{"formula": "B-vanadium(V) oxide", "case": "+1.5% shear, axes [001] and [010]", "xc": "GW (G0W0 from HSE06)", "calculated electronic band gap [eV]": 2.83, "measured": "unstrained V2O5 (Pmmn): band gap = 2.24 eV (single crystal)"}